Simulation summary

compound  symmetry  system  method  remark  result
Ba2Sr4N3H3  C2/m  +1% biaxial strain in the (010) plane  r²SCAN+rVV10  doubtful  orientationally averaged effective hole mass (harmonic average) 1.935 m_0
C4H8N2O4  C2/m  strained +3.6% in shear between [100] and [010]  HSE06+D3  doubtful  orientationally averaged effective hole mass (harmonic average) 5.997 m_0
NbNO5  P4/nmm  -  PBEsol  -  orientationally averaged effective hole mass (harmonic average) 2.044 m_0; G_Hill 74.82 GPa; Hill-averaged Young's modulus 193.2 GPa; C11 408.9 GPa; C12 81.80 GPa
hafnium iron platinum antimonide (Hf2FePtSb2)  I-42d  +2.4% (001) biaxial strain, out-of-plane dimension fixed  r2SCAN  doubtful  orientationally averaged effective hole mass (harmonic average) 0.386 m_0
calcium gallium oxide (CaGa4O7)  C2/c  [010] axis strained uniaxially by +1.5%  EV93  doubtful  orientationally averaged effective hole mass (harmonic average) 1.979 m_0
tin niobium oxide (Sn2Nb2O7)  C2/m  -  HLE17  -  orientationally averaged effective hole mass (harmonic average) 0.836 m_0
NaAgTlPO4  I-4  on the lattice of KNaTlPO4  r2SCAN  -  orientationally averaged effective hole mass (harmonic average) 2.138 m_0
Al8PAs3Sb4  C2  under uniaxial strain of +1.5% in the [010] direction, other dimensions fixed  r2SCAN  -  orientationally averaged effective hole mass (harmonic average) 0.243 m_0; strain energy per atom 1.792 meV per atom; uniaxial stress (tension positive) 1.497 GPa
SOI2  P21/m  -  r²SCAN+D4  doubtful  orientationally averaged effective hole mass (harmonic average) 1.345 m_0
hafnium chloride (HfCl4)  P2/c  +2% isotropic strain within the (001) plane  SCAN  doubtful  orientationally averaged effective hole mass (harmonic average) 1.823 m_0
wurtzite MgTe  -  [11-20] axis strained uniaxially by -1.5%  MS0  -  orientationally averaged effective hole mass (harmonic average) 0.606 m_0; strain energy per atom 0.977 meV per atom; uniaxial stress (tension positive) -0.612 GPa
cesium thallium aluminum chloride (Cs2TlAlCl6)  Fm-3m  +1.5% (111) biaxial strain, out-of-plane dimension fixed  GLLB-SC  -  orientationally averaged effective hole mass (harmonic average) 1.593 m_0